With r²SCAN+rVV10 shifted to the HSE06 gap, we obtain for SrCaAs2 in P-62m a calculated energy difference ΔE (absorption onset minus band gap) of 1.36 eV, a direct absorption edge (α = 10 μm⁻¹) of 2.55 eV, a coefficient of direct absorption for 589 nm light of 2.0 per μm and a η_max of an ideal 0.5 μm thick solar cell (direct transitions only) of 5.6 %.
Calculations on BeO6P2 in P21/c with r2SCAN meta-GGA yield an elastic tensor component C44 of 40.9 GPa, an elastic tensor component C55 of 36.8 GPa, an elastic tensor component C66 of 28.0 GPa, an elastic tensor component C15 of -0.3 GPa, an elastic tensor component C25 of -22.4 GPa and an elastic tensor component C35 of -34.1 GPa.
Calculations on AuLa4Rh2 in I-42d with r2SCAN meta-GGA yield a bare intraband plasma frequency ħω_p of 1.87 eV, a smallest eigenvalue of the unscreened plasma frequency tensor of 1.78 eV, a first (lowest) plasmon energy of 11.00 eV, a LSPR quality factor −ε′/ε″ (λ = 633 nm) of 0.07, a solar absorptance of an opaque sample of 42 % and a VLT (10 nm film) of 27 %.
With r2SCAN meta-GGA, we obtain for AlTe4Ti2 in C2/m a ΔHf of -0.66 eV atom⁻¹.